the study of adsorption in BEEF-vdW (on RPBE's structures) gives the (001) surface of TiMoB2 (Amm2, no. 38) a Bayesian error estimate σ for the adsorption energy of hydrogen (BEEF-vdW) of 0.09 eV, a BEEF-vdW ensemble spread in ΔE_ads(CO) of 0.25 eV and a σ_BEEF-vdW(ΔE_ads(H) − ΔE_ads(CO)) of 0.26 eV.

PBEsol gives the (112) surface of TiW2Re (Immm) a surface energy of 3.30 J/m2.

HSE06 predicts that Ba2MnGe2O7 (P-421m) has a magnetization M of 0.00 μB per atom.

r²SCAN predicts that SrHgAs2O7 (P-1) has a calculated density of 5.89 g cm⁻³, an energy above the convex hull of competing phases of -1 meV/atom and a cohesive energy (E_coh) of 4.20 eV per atom.

r2SCAN+rVV10 predicts that Li2MnBr6 (R-3, no. 148) has a modulus of rigidity of 11 GPa and an E-modulus of 27 GPa.

r²SCAN gives Sc3Se2S (Immm, no. 71) a degree of elongation of the equilibrium particle shape of 1.01, a flatness of the Wulff polyhedron of 1.03, a fractional area of the dominant set of symmetry-equivalent faces on the Wulff polyhedron of 66 %, a weighted surface energy γ̄ (Wulff shape) of 0.51 J/m2, a formation energy of a 5-nanometer particle of -1.817 eV per atom and an equilibrium crystal shape (ECS) sphericity Ψ of 0.81.

HSE06 gives BZBP (Pmn2_1, no. 31) a theoretical min. direct gap of 6.92 eV.

r²SCAN gives YNiIn2 (Cmcm, no. 63) a bulk modulus B0 of 89 GPa.

r²SCAN predicts that the (010) surface of BaCuGa2 (Cmcm, no. 63) (remark: on (010), C next to Ba, H to Ba and Ga) has a r2SCAN CH4(g) dissociative chemisorption barrier of 0.80 eV, a ΔE‡_diss(CH4*, r²SCAN) of 0.93 eV, a r2SCAN saddle-point energy for CH4 dissociation of 0.80 eV and a r2SCAN final-state (FS) energy of CH4 split into neighbouring adsorbates of -0.02 eV.

r²SCAN predicts that cubic ruthenium(VIII) oxide has a mean atomic volume of 15.6 Å³ per atom.

HSE06 predicts that Ba3Hf2O7 (I4/mmm) has a theoretical min. direct gap of 5.29 eV and a theoretical band gap with SOC of 5.17 eV.

G0W0 with spin-orbit coupling gives MgSn2O5 (Cmcm) a theoretical Eg of 4.40 eV.